At the r²SCAN level, Ge4Te7Se [P3m1] (remark: doubtful: the cell and its end members may not have kept one structure) shows an energy of mixing from GeTe2 and GeSe2 in the P-3m1 structure of 11.92 meV/atom.